Calculated properties

Calculations on the (010) Sc₂Ni₂Hg surface (space group Cmmm) with RPBE yield a RPBE ΔE_ads(*H) of -0.733 eV, a RPBE Ead(CO) of -1.67 eV and an energy of adsorption of H minus that of CO using the Hammer–Hansen–Nørskov revised PBE (RPBE) functional of 0.93 eV.
With RPBE, we obtain for the (011̄2) Mg₂AlCr₃S₈ surface (space group R3̄m) a RPBE ΔE_ads(*H) of 0.41 eV.
Calculations on the (112̄0) Hf₆CoAl₂ surface (space group P6̄2m) with RPBE yield a RPBE ΔE_ads(*H) of -1.02 eV.
Calculations on the (100) surface of Li2Mn4N3 (space group P21/c) with RPBE yield a RPBE ΔE_ads(*H) of -0.01 eV, a RPBE Ead(OH) of -0.62 eV and an energy of adsorption of H minus that of OH using the Hammer–Hansen–Nørskov revised PBE (RPBE) functional of 0.61 eV.